First-principles data

At the HSE06 level, Zn substituting for Pd (next to 2 Au and 10 Pd) in Pd7Au (Fm-3m, No. 225) (substitution level 1/28) shows a substitution energy of -1.95 eV.

According to HSE06, Pb substituting for Ge in A15 Cr3Ge (substitution level 1/8) (remark: doubtful: it includes the strain energy of another functional's geometry) has a substitution energy of 3.68 eV.

According to r2SCAN+D3(BJ), Rh substituting for W in 2H-WS2 (P63/mmc) (1 in 8) has a substitution energy of 3.99 eV.

According to rVV10, Sc substituting for Sn in 4H-SnS2 (substitution level 1/8) has a substitution energy of -2.62 eV.

At the BEEF-vdW level, Zr substituting for Hf in TlCuHfS3 (Cmcm, No. 63) (substitution level 1/6) (remark: doubtful: it includes the strain energy of another functional's geometry) shows a substitution energy of -0.05 eV.

According to r2SCAN, C substituting for P (site 1 of 2) in In2Al2NP3 (Pmm2) (1 in 12) has a substitution energy of 2.54 eV.

According to r2SCAN, Cd substituting for In (site 4 of 5) in In5AlAs3Sb3 (Pm, No. 6) (substitution level 1/10) has a substitution energy of 0.73 eV.

According to HSE06, Ag substituting for Ti in C11b Ti2Pd (substitution level 1/18) (remark: doubtful: it includes the strain energy of another functional's geometry) has a substitution energy of 1.55 eV.

According to PBEsol, Au substituting for Cd in chalcopyrite CdSnP2 (I-42d) (1 in 8) has a substitution energy of 0.73 eV.

According to HSE06, Si substituting for N (next to 4 Sc and 2 Y) in YSc6InN8 (C2/m, No. 12) (substitution level 1/16) has a substitution energy of 7.62 eV.

At the SevenNet-0 (machine-learned potential) level, Ga substituting for Zn (site 1 of 3) in HgZn2O3 (Fdd2, No. 43) (substitution level 1/8) shows a substitution energy of -1.09 eV.

According to r2SCAN+rVV10, Cd substituting for In in InGaS3 (P6_1, No. 169) (substitution level 1/6) has a substitution energy of 1.56 eV.

According to r2SCAN+D3(BJ), Ga substituting for In (site 1 of 4) in In2SeS (P6_3mc, No. 186) (substitution level 1/24) has a substitution energy of -0.01 eV.

According to r2SCAN, B substituting for C in Zr8C3N4O (R-3m, No. 166) (substitution level 1/6) has a substitution energy of 0.89 eV.

According to r2SCAN+rVV10+SOC, As substituting for Te (next to 3 Sc) in Sc2GeSb2Te7 (P-3m1, No. 164) (substitution level 1/21) (remark: doubtful) has a substitution energy of 1.23 eV.

According to PET-OMat-S (machine-learned potential), Rb substituting for K in CsKSb3 (Fmmm, No. 69) (substitution level 1/6) has a substitution energy of -0.04 eV.

According to SCAN+rVV10, Se substituting for S in Cu3NbS2Te2 (Cmm2, No. 35) (substitution level 1/8) (remark: doubtful: it includes the strain energy of another functional's geometry) has a substitution energy of 0.36 eV.

At the GAM level, Co substituting for Mn (8-fold site) in MnFe5Ge3 (P-31m, No. 162) (substitution level 1/4) (remark: doubtful: it includes the strain energy of another functional's geometry) shows a substitution energy of -0.54 eV.

According to PBEsol, Pb substituting for Sb in Ti4C2SbP (P-6m2, No. 187) (substitution level 1/4) has a substitution energy of 0.42 eV.

According to r2SCAN+D3(BJ), Mo substituting for W (next to 5 S and 1 Te) in W3S4Te2 (Cm, No. 8) (substitution level 1/9) has a substitution energy of -0.34 eV.

According to r2SCAN+rVV10+SOC, Lu substituting for Sn in L12 Ni3Sn (Pm-3m, No. 221) (substitution level 1/8) has a substitution energy of -0.41 eV.

According to PBEsol, Co substituting for Ru in RuAgF6 (P-31c) (1 in 6) has a substitution energy of 1.18 eV.

According to PBEsol, Ga substituting for In in Sc2InN3 (P2/m, No. 10) (substitution level 1/4) has a substitution energy of -0.53 eV.

At the mBEEF level, Si substituting for Ga (site 3 of 7) in Ga7P2As4Sb (R3m, No. 160) (substitution level 1/21) (remark: doubtful: it includes the strain energy of another functional's geometry) shows a substitution energy of 1.31 eV.